DFT results

Within WC, As$_{2}$CdMgP$_{2}$Si$_{2}$ in C2, #5 ((1,1) superlattice) (remark: doubtful: it includes the strain energy of another functional's geometry) is found to have an E$_{f}$ of -0.25 eV atom⁻¹.